Calculated properties

- rhombohedral ordered AlP<sub>0.6</sub>As<sub>0.4</sub> (space group R3m, #160), Ti-on-Al substitution (site 1 of 5), on 1 of 15 sublattice sites: r²SCAN (remark: doubtful) computed max. energy gap near E<sub>F</sub> 1.065 eV, computed occupied-unoccupied gap 0.000 eV
- trigonal ordered GaP<sub>0.5</sub>As<sub>0.5</sub> (space group P3m1, #156): GGA-PBE frequency of the highest optical mode at Γ in the computed cell 344.2 cm⁻¹
- rhombohedral gallium(II) sulfide (space group R-3m, #166), 2D form, 2 ML: PBE+D3(BJ) IP 5.95 eV [observed: GaS (P63/mmc): ionisation energy = 6.5 eV]
- cubic Ba<sub>2</sub>GaVO<sub>6</sub> (space group Fm-3m, #225): GGA-PBEsol unit-cell edge length a 7.883 Å, density 6.661 g/cm³, mean nearest-neighbour distance 2.095 Å, average distance d<sub>avg</sub> from Ba to the 12 nearest atoms 2.788 Å